Calculated properties

α-tungsten silicide (110) (6.9 Å film) was studied in DFT-PBEsol, where its density of states within about 0.2 eV of the Fermi level equals 0.714 states/eV per atom.
Cu1 Ti1 (112̄0) (P6̄m2, #187) (7.9 Å film) was studied in DFT-PBEsol, where its density of states within about 0.2 eV of the Fermi level equals 1.183 states/eV per atom.